Simulation summary

hexagonal Y₂O₃ (P-3m1), (0001)-oriented surface, 5.9 Å film
functional: revPBE
remark: doubtful: it includes the strain energy of another functional's geometry
surface energy σ: 0.5 J/m^2
measured: Y2O3 (cubic, Ia-3): mean surface energy 1.66 J/m² (surface enthalpy)

orthorhombic TiNiSi (Pnma), (010) surface, 3.7 Å film
functional: PW91
remark: doubtful: it includes the strain energy of another functional's geometry
surface energy σ: 2.4 J/m^2